First-principles data

Si(110) surface with all other sites capped by H, band of the Si-H stretch of SiH bonded to Ge and two Si (one mode per cell) at the reacting site after the step GeH3* → GeH* + H2(g) (at two bonded surface atoms (Ge-GeH3 and Ge-H)), 1.3 nm² cell | r²SCAN+rVV10 (remark: not checked against measurements; this method's intensities are noisy on Si and Ge, and weak ones by twofold or more; the product may have lower forms) | infrared intensity I⊥ (per cell, field perpendicular to the surface plane): 4.8 km/mol